Simulation summary

rev-vdW-DF2 gives a ZrSSe (Se-Zr-S from the bottom) on ZrSe2 bilayer midway between AbC AcB and AbC BaC stacking (stacking order: bottom → top, anions: uppercase, in-plane lattices: strained to match) (remark: not checked against measurements) an electrostatic potential step (vacuum above minus below) of 52.5 mV.

PBEsol on HSE06 geometries gives the (Ti_Hf–Al_Zr) defect complex in HfZrO4 (space group Pc) (polar orthorhombic phase, Hf and Zr in alternate (001) planes, charge -2, spin 1/2, about C1 symmetry, nucleus: O with 1 Ti at 2.11 Å, 2 Zr at 2.15 to 2.31 Å and 1 Hf at 2.18 Å, 2.11 Å from the atom with the most spin) an isotropic ¹⁷O hyperfine coupling a of 3.30 MHz, an axial ¹⁷O hyperfine coupling b (A∥ = a + 2b) of -1.90 MHz, a quadrupole coupling eQVzz/h of ¹⁷O of -1.00 MHz and a net spin on the atom (in its Voronoi cell) of 0.017 electrons.

TASK on r2SCAN+rVV10 geometries predicts that HfS2 (P-3m1) with Ta on 2.08% of the Hf sites (3.1×10²⁰ cm⁻³) (bulk layered crystal, periodic array of neutral dopants, at the undoped r2SCAN+rVV10 lattice, no spin-orbit coupling) (remark: not checked against measurements) has a magnetic moment per dopant of 1 μB, a magnetic moment on Ta of 0.53 μB and a magnetic moment on Ta's neighbors of -0.05 μB.

RPBE + transition-state theory with a kT/h prefactor predicts that a near-interface Si dangling bond with three O back-bonds at SiO2/Si(110) (4.3 Å into the amorphous SiO2 from interface 2, total charge 0, reaction: Si-H + HCl → Si-Cl + H2) (remark: one path at one site in one model; not checked against measurements) has a log10 of the zero-point-corrected reverse rate per second (at 125 °C) of -18.9 and a log10 of the zero-point-corrected reverse rate per second (at 400 °C) of -5.6.

DFT-r2SCAN gives the recoil ejection of O from the surface of clean Al(110) surface after addition of 8.9 O/nm² (O recoil perpendicular to and away from the surface, outermost site, 2 O–Al surface bonds, cell area 0.90 nm², 0 K) (remark: this method missed its lab check on differences between elements' cohesive energies) a frozen-atom removal energy (to take neutral O far away with every atom frozen) of 8.65 eV.

RPBE//rev-vdW-DF2 gives atomic H on Si-terminated PtSi(011) (b < a < c setting) with 17.7 Pt per nm² preadsorbed (1.58 nm² of surface per periodic cell) (remark: the same calculation in rev-vdW-DF2 missed its lab check on clean surfaces) a formation energy (against H2(g)) of -0.32 eV and a change in adsorption energy from the clean surface (positive if weaker) of 0.28 eV.

r2SCAN+rVV10 gives a Pca2_1 Hf0.5Zr0.5O2(111) ferroelectric capacitor with Ir(111) electrodes under short-circuit boundary conditions (6 cation planes thick, ordered alloy, fcc Ir strained to fit the film, abrupt single-domain model, polarization counted from cubic fluorite, with 1 O added for each outermost cation at its top interface, polarized away from the top interface) (remark: not checked against measurements) an out-of-plane electric field in the film (negative if it opposes the polarization) of -6.4 MV/cm.

DFT-r2SCAN gives an In atom (bonded to 5 O; 3.90 Å from the defect) at an O vacancy holding two H (charge 0; as two H on metals; the missing O was bonded to 2 In and 2 Zn; nearest metals Zn at 1.8 Å, In at 2.2 Å, In at 2.4 Å, Zn at 2.6 Å and Ga at 3.3 Å) in amorphous multicomponent oxide with In, Ga and Zn cations in a mole ratio of 1:1:2 (remark: not checked against measurements; a learned potential made the glass; with the core hole its sign may differ) an initial-state In 1s binding-energy shift (relative to its element's mean in the defect-free film) of 0.19 eV and an initial-state In 1s binding-energy shift (relative to the same atom without the defect) of 0.16 eV.

r2SCAN on HSE06 geometries predicts that the (V_In–P_In) defect complex in cubic InP (space group F-43m) (charge 0, spin 1/2, about Cs symmetry, nucleus: P with 4 In at 2.56 to 2.58 Å, 4.07 Å from the atom with the most spin, mean of 2 alike) (remark: a lower, rearranged state exists) has a net spin on the atom (in its Voronoi cell) of 0.044 electrons.

r2SCAN+rVV10 predicts that the band of the bend of OH bonded to Si (mixed with the Si-O stretch of OH bonded to Si; motion of the slab's own bonds; 3 modes per cell) at the reacting site after the step O-H* + HfBr4 → O-HfBr3* + HBr on α-cristobalite SiO2(101) with 4.9 single silanols per nm² (1.6 nm² cell) (remark: the product may have lower forms; less sure, as it couples to atoms that were held) has a share of the named motion in the band of 65 %.

rev-vdW-DF2//r2SCAN+rVV10 predicts that the etch step *TaBr + *Br → TaBr2(g) (the Ta is an adatom, and takes Br from the terrace) on Ta(110) at a terrace loading of 3.3 Br/nm² (simulation cell with a 1.23 nm² cross-section parallel to the surface) (remark: not checked against measurements; the open-shell product is less sure) has a desorption energy of the gaseous product of 5.44 eV and a desorption energy of the gaseous product (from its lowest adsorbed form found) of 5.79 eV.

DD-r2SCAN predicts that the (H_i–As_C) defect complex in C (space group Fd-3m) (spin-polarized, total moment 0 μB at charge state +2 and 1 μB at charge state +1) (remark: the pair isn't bound at some charges) has a transition level above valence band (+2/+1) of 0.66 eV and a transition level below conduction band (+2/+1) of 4.92 eV.

PBEsol ΔSCF on HSE06 geometries gives an O atom (bonded to 2 Si at 1.59 to 1.60 Å with an angle of 155°; 2.5 Å from the defect's centre; 2.1 Å into the amorphous SiO2 from the interface) at interstitial H (charge -1; 4.1 Å into the amorphous SiO2 from the interface) in a stack of layer of (001)-oriented m-HfO2 with an amorphous SiO2 underlayer (remark: atoms' shifts narrowly missed their lab check; one small model of the interface) a core-level O 1s binding-energy shift (relative to the same atom without the defect) of -0.49 eV, an initial-state part of the O 1s shift (relative to the same atom without the defect) of -0.41 eV and a final-state (screening) part of the O 1s shift (relative to the same atom without the defect) of -0.08 eV.

rev-vdW-DF2 predicts that the reaction HfCp2(NH)Cl2* → HfCp2(NH)Cl* + Cl* on Hf/N-terminated HfN(100) (remark: the saddle has no imaginary mode on a rigid slab) has a Hf-Cl distance in the transition state (breaking bond) of 3.61 Å, a net Bader charge on the adsorbate in the transition state of -2.30 e and a zero-point correction to the forward barrier of -0.07 eV.

r2SCAN ΔSCF on r2SCAN+rVV10 geometries gives a C atom (bonded to N and 3 C) of intact adsorbed tBuNH2 on monoclinic HfO2(-111) hydroxylated to 2.3 bridged and 2.3 terminal OH groups/nm² (adsorption density 0.76 nm⁻²) (remark: not checked against measurements) a core-level C 1s binding-energy shift (relative to C bonded to N and 3 C in gaseous tBuNH2) of -0.21 eV, an initial-state part of the C 1s shift (relative to C bonded to N and 3 C in gaseous tBuNH2) of 0.93 eV and a final-state (screening) part of the C 1s shift (relative to C bonded to N and 3 C in gaseous tBuNH2) of -1.14 eV.

RPBE//r2SCAN+rVV10 predicts that the reaction O-H* + MgCp2 → O-Mg(C5H5)* + CpH (first ligand exchange) on hydroxylated α-Al2O3(0001) with 5.1 terminal and 5.1 bridging OH per nm² (calculated in a cell of 1.37 square nanometers) (remark: not checked against measurements; a ligand has slipped in that state; includes a rearrangement of the surface; other bonds change too) has an adsorption energy before reaction (negative if bound) of 0.58 eV.

PBEsol ΔSCF on r2SCAN+rVV10 geometries gives a surface O atom (bonded to Mo of the adsorbate; accepting an H bond from O; 1.6 Å above the adsorbate-free surface's top heavy atom) beside reacted MoF6 (turned into F6MoO (with O from the slab, on Ga)) on GaN(0001) with three OH and one H2O per four outermost Ga atoms, one on each (adsorption density 0.95 nm⁻²) (remark: its lab check passed, but had no case like this; the slab has an unscreened polarization field; the surface is metastable, as it has a lower form; the slab's own field lowers the top's lines by roughly 0.2 eV against the substrate's; other products may be lower; less sure, as electrons probably drifted into a level that the hole pulls down) a core-level O 1s binding energy (from the vacuum level of the adsorbate-free surface, calibrated to one measured line) of 536.91 eV.

RPBE//rev-vdW-DF2 predicts that the reaction MoO2(acac)2* → MoO(acac)2* + O* on Mo(110) precovered with 1.1 acac per nm² (1.75 nm² cell, acac: acetylacetonate) (remark: the saddle has no imaginary mode on a rigid slab; the search may have missed a lower arrangement of the layer) has an energy of the transition state relative to the gas-phase reactant of -1.87 eV.

binary-encounter-Bethe (BEB) theory on G0W0 levels//ωB97X-D3(BJ) predicts that gaseous B(OEt)3 (name: triethoxyborane (TEB)) (remark: not checked against measurements) has a total electron-impact ionization cross section at 100 eV of 23.9 Å², a total electron-impact ionization cross section at 200 eV of 19.4 Å², a total electron-impact ionization cross section at 500 eV of 11.6 Å² and a total electron-impact ionization cross section at 1000 eV of 7.09 Å².

r2SCAN-D4//ωB97X-D3(BJ) gives gaseous Zr(GeH3)(NMe2)3 (name: tris(dimethylamido)(germyl)zirconium) (remark: not checked against measurements) a vertical ionization energy of 7.26 eV, an adiabatic ionization energy of 7.03 eV, an adiabatic electron affinity of 0.16 eV and an anion vertical detachment energy of 0.60 eV.

RPBE//rev-vdW-DF2 gives the Al(CH3)2ClI* + Cu* → Al(CH3)ClI* + Cu(CH3)* step on Al/Cu-terminated θ-phase CuAl2(101) an activation barrier from the separately adsorbed reactants of 1.40 eV.

DFT-HSE06 predicts that the (V_N–Be_Al) defect complex in wurtzite AlN (lowest-energy structure taken separately for each charge) (remark: not checked against measurements) has a transition level above the valence band top at a hydrostatic volume change of -1.5% (+2/+1) of 1.484 eV, a transition level above the valence band top at a hydrostatic volume change of +1.5% (+2/+1) of 1.655 eV, a transition level above the valence band top at -2% biaxial strain in the (001) plane (+2/+1) of 1.515 eV, a transition level above the valence band top at +2% biaxial strain in the (001) plane (+2/+1) of 1.613 eV, a transition level above the valence band top at -1% strain under uniaxial stress along [100] in the most favourable orientation (+2/+1) of 1.554 eV and a transition level above the valence band top at +1% strain under uniaxial stress along [100] in the most favourable orientation (+2/+1) of 1.572 eV.

r2SCAN ΔSCF predicts that the nearest metal to an H on metal at an O vacancy holding one H (charge -1; with two electrons trapped on metals) in amorphous InGaZnO4 (remark: not checked against measurements; a learned potential made the glass; most sites may ionize in a larger cell; some sites aren't minima in HSE06; some sites include a lasting rearrangement of the glass; most sites are probably less stable than at charge +1) has a scatter (1σ) of the core-level Ga 2p binding-energy shift (over 24 sites where that is Ga) of 0.21 eV.

HISS gives an N vacancy close to the Si3N4/GaN interface for the two polar orientations of GaN (6.0 Å into the GaN from interface 2, the N face, (000-1), of GaN against Si3N4, at a site bonded to 4 Ga, Fermi level at the VBM of GaN, against N2 molecules) (remark: one site in one model; not checked against measurements) a formation energy (charge +3) of -0.58 eV, a formation energy (charge +2) of 0.28 eV, a formation energy (charge +1) of 1.10 eV, a formation energy (charge 0) of 4.55 eV and a formation energy (charge -1) of 8.09 eV.